First-principles data

Formula; Space group; Functional; Hole effective mass along a [mₑ]; c-axis hole mass m_h,c [mₑ]; b-axis hole mass m_h,b [mₑ]
BaCuInSe3; Cmcm; r²SCAN+rVV10; 0.68; 2.4; 3.4
YInTe3; Ama2; r²SCAN+rVV10; 0.20; 0.83; 1.4